Calculated properties

TaNb2Mo3 (P2/m), -1% biaxial strain in the (001) plane / r2SCAN / cell volume per atom 16.6 Å³/atom